DFT results

cubic NaBr(100)/α-GaF₃(10-14) interface; r²SCAN+rVV10; interfacial work of separation 0.540 J/m2; minimum distance across the interface d_min 2.17 Å; interface dipole -2.08 eV